DFT results

r2SCAN predicts that the Hf2N (105) surface in #141 has a surface energy σ of 2.47 J m⁻².
r2SCAN gives the AlOsFeTa (331) surface in #216 (no spin) (remark: may be polar) a surface energy σ of 3.42 J m⁻².
r2SCAN gives the Ta2C (10-13) surface in #156 a surface energy σ of 2.91 J m⁻².
r2SCAN gives the AlCoO3 (01-12) surface in #161 (no spin) (remark: may be polar) a surface energy σ of 1.87 J m⁻².
r2SCAN predicts that the Ni4B3 (113) surface in #20 (no spin) has a surface energy σ of 2.34 J m⁻².
r2SCAN predicts that the Ta8Zr3C7 (10-1) surface in #12 has a surface energy σ of 2.26 J m⁻².
r2SCAN gives the (20-21) surface of RaIr2P2 in P3221 (remark: may be polar) a surface energy σ of 0.92 J m⁻².
r2SCAN gives the Na5SbO5 (010) surface in #15 a surface energy σ of 0.43 J m⁻².